Calculated properties

Q: What does HSE06 hybrid DFT give for F on C's site next to Si on C's site in 4H-SiC (space group P63mc) (4H polytype, charge 0, spin 1/2, on the quasi-cubic site of C and the quasi-cubic site of C, about C1 symmetry, nucleus: Si with 2 C at 1.88 to 1.91 Å and 2 Si at 2.21 to 2.45 Å, 3.21 Å from the atom with the most spin) (remark: the isotropic part lacks core polarization)?
A: The smallest-magnitude principal value of the ²⁹Si hyperfine tensor is -58.4 MHz, the ²⁹Si A-tensor principal component of second-largest magnitude is -63.0 MHz and the ²⁹Si HF tensor principal value Aii (largest in magnitude) is -71.9 MHz.

Task: estimate the HSE06 hybrid DFT result for Se_Si–Se_Si in diamond cubic Si (charge +1, spin 1/2, about D3d symmetry, nucleus: Si with 4 Si at 2.35 to 2.36 Å, 5.86 Å from the atom with the most spin, mean of 12 alike) (remark: probably depends on the cell's size; sensitive to the k-mesh; the isotropic part lacks core polarization).
Answer: smallest-magnitude principal value of the ²⁹Si hyperfine tensor -9.87 MHz, ²⁹Si A-tensor principal component of second-largest magnitude -9.98 MHz and ²⁹Si HF tensor principal value Aii (largest in magnitude) -11.0 MHz

Q: What does HSE06 hybrid DFT give for Tc on Si's site in beta-Si3N4 (space group P63/m) (charge +2, spin 1/2, about Cs symmetry, nucleus: Si with 4 N at 1.71 to 1.79 Å, 3.16 Å from the atom with the most spin) (remark: the isotropic part lacks core polarization)?
A: The smallest-magnitude principal value of the ²⁹Si hyperfine tensor is -6.74 MHz, the ²⁹Si A-tensor principal component of second-largest magnitude is -7.19 MHz and the ²⁹Si HF tensor principal value Aii (largest in magnitude) is -11.9 MHz.

Q: What does HSE06 hybrid DFT give for O_N–Al_Si in sinoite (Si2N2O) (charge +1, spin 1/2, about C1 symmetry, nucleus: Si with 1 O at 1.61 Å and 3 N at 1.70 to 1.78 Å, 1.78 Å from the atom with the most spin) (remark: the isotropic part lacks core polarization)?
A: The smallest-magnitude principal value of the ²⁹Si hyperfine tensor is 24.0 MHz, the ²⁹Si A-tensor principal component of second-largest magnitude is 24.1 MHz and the ²⁹Si HF tensor principal value Aii (largest in magnitude) is 24.9 MHz.

Task: estimate the HSE06 hybrid DFT result for Sn on Ge's site next to interstitial H in zinc-blende SiGe (space group F-43m) (an ordered alloy, charge 0, spin 1/2, about C3v symmetry, nucleus: Si with 1 H at 1.56 Å, 3 Ge at 2.39 Å and 1 Sn at 2.85 Å, 2.85 Å from the atom with the most spin) (remark: this charge is never the stable one; sensitive to the k-mesh; the isotropic part lacks core polarization).
Answer: smallest-magnitude principal value of the ²⁹Si hyperfine tensor 1.58 MHz, ²⁹Si A-tensor principal component of second-largest magnitude 1.58 MHz and ²⁹Si HF tensor principal value Aii (largest in magnitude) 5.57 MHz